First-principles data

NV4 [Pm-3m] / r2SCAN meta-GGA / near-Fermi-level density of states (DOS, window half-width ≈ 0.2 eV) 1.178 states/eV per atom
CsCl-type RuSi / DFT (PBEsol) / near-Fermi-level density of states (DOS, window half-width ≈ 0.2 eV) 0.125 states/eV per atom
BaNbMnSb2 [I-4m2] / optB88-vdW / near-Fermi-level density of states (DOS, window half-width ≈ 0.2 eV) 0.555 states/eV per atom / near-EF spin polarization -30.18 % / highest spin moment of any atom 3.015 μ_B
Co2Fe3Mn [P-3m1], (0001)-plane biaxial strain: +1.5% / LAK / near-Fermi-level density of states (DOS, window half-width ≈ 0.2 eV) 0.574 states/eV per atom / near-EF spin polarization -55.84 % / highest spin moment of any atom 3.123 μ_B